We ran HSE06 ΔSCF on r2SCAN geometries on an In atom (neighbours O at 2.03, 2.07, 2.08 and 2.11 Å; nearest metal Ga at 3.32 Å; 2.54 Å from the defect) at interstitial H (charge +1; as a hydroxyl; nearest metals In at 2.5 Å, In at 2.5 Å, In at 2.7 Å, Zn at 3.0 Å and In at 3.3 Å) in amorphous In-Ga-Zn oxide (In:Ga:Zn = 2:1:2) (remark: not checked against measurements; a learned potential made the glass; without the cell's charged background, about 0.2 eV higher per unit of positive charge) and found that its In 3d binding energy relative to the average for indium in the defect-free film is 0.66 eV. We ran DD-PBE0 on HSE06 geometries on a H–Cl defect pair (H_i–Cl_O) in monoclinic ZrO2 (charge -1, spin 1/2, on the O site with 3 Zr at a mean 2.09 Å, about C1 symmetry, nucleus: Cl with 1 H at 2.42 Å, 4 Zr at 2.44 to 2.85 Å and 3 O at 2.55 to 2.77 Å, part of the defect, 2.47 Å from the atom with the most spin) (remark: the isotropic part lacks core polarization) and found that its ³⁵Cl isotropic hyperfine coupling constant is -3.86 MHz and its anisotropic ³⁵Cl hyperfine parameter b (A∥ = a + 2b) is -0.62 MHz. We ran r2SCAN + spin-orbit coupling + a Boltzmann size-effect model on CaNiIn4 (#63) (no grain boundaries, completely diffuse surface scattering, orientation average) (remark: not checked against measurements; its bulk resistivity comes from a calculation that missed its lab check) and found that its 295 K resistivity of a square nanowire, 5 nm × 5 nm cross-section is 50.9 μΩ-cm, its 295 K resistivity of a square nanowire, 10 nm × 10 nm cross-section is 33.2 μΩ-cm, its 295 K resistivity of a square nanowire, 20 nm × 20 nm cross-section is 24.2 μΩ-cm and its 295 K resistivity of a square nanowire, 50 nm × 50 nm cross-section is 19.0 μΩ-cm. We ran r2SCAN molecular dynamics on the recoil ejection of Ge from the surface of fluorinated rutile GeO2(110), with 5.6 terminal F and 5.6 bridging F per nm² (kick along the outward normal to Ge, 4 Ge-O and 2 Ge-F bonds to the surface, 1.96 Å below the highest atom, 1.07 nm² cell at 0 K) (remark: not checked against measurements) and found that its estimated residual outward kinetic energy of GeF2 after escape, for a recoil energy of 17.16 eV is 1.15 eV, its estimated residual outward kinetic energy of GeF2 after escape, for a recoil energy of 18.29 eV is 2.74 eV, its estimated residual outward kinetic energy of GeF2 after escape, for a recoil energy of 20.78 eV is 3.24 eV and its estimated residual outward kinetic energy of GeF2 after escape, for a recoil energy of 22.95 eV is 3.47 eV.